Calculated properties

compound & symmetry & system & functional & remark & ²⁷Al isotropic hyperfine coupling constant [MHz] & b(²⁷Al) = (A∥ − A_iso)/2 [MHz] \\
\hline
corundum (alumina) & - & Pb-for-Al substitution (PbAl), charge 0, spin 1/2, about C3 symmetry, nucleus: Al with 6 O at 1.83 to 2.01 Å, 3.37 Å from the atom with the most spin, mean of 3 alike & DD-PBE0 on HSE06 geometries & the isotropic part lacks core polarization & -3.80 & 0.43 \\
wurtzite AlN & P63mc & Si on Al's site next to interstitial N, charge -1, spin 1/2, about C1 symmetry, nucleus: Al with 4 N at 1.89 to 1.91 Å, 2.69 Å from the atom with the most spin & HSE06 & this charge is never the stable one; the isotropic part lacks core polarization & -3.62 & 6.86 \\